Computed values

* Y3CTe (Cmcm), Ti substituting for Y (14-fold site), 1 in 18: DFT-PBEsol cell parameter a 3.798 angstrom, length of lattice vector b 12.34 angstrom, length of lattice vector c 9.461 angstrom, average of the 2 shortest interatomic distances from the doping site 2.196 angstrom, atomic volume change ΔΩ/Ω0 -1.770 %
* RuSn2 (I4/mcm), Bi substituting for Ru, 1 in 8: DFT-r2SCAN cell parameter a 6.502 angstrom, length of lattice vector c 5.888 angstrom, average of the 10 shortest interatomic distances from the doping site 3.039 angstrom, atomic volume change ΔΩ/Ω0 5.650 %